{"formula": "HfO2", "sg": "Pca21, #29", "case": "Sr–Ta complex (Sr_Hf–Ta_Hf), charge -2, spin 1/2, about C1 symmetry, nucleus: Ta with 7 O at 1.90 to 2.30 Å, part of the defect and with the most spin", "xc": "hybrid DFT (HSE06)", "remark": "transition-metal guests' couplings missed their lab check; much of the isotropic part may be the PAW potential's error; the PAW potential made test molecules' isotropic parts too large; the electron may be partly the host's own; the orbital term is left out, and may be large; the isotropic part lacks core polarization; in a test radical the isotropic part was over 25% off the all-electron value", "principal ¹⁸¹Ta HFCC (lowest in magnitude) [MHz]": -403, "¹⁸¹Ta principal hyperfine constant of second-largest magnitude [MHz]": -421, "principal ¹⁸¹Ta hyperfine coupling constant (largest in magnitude) [MHz]": -635}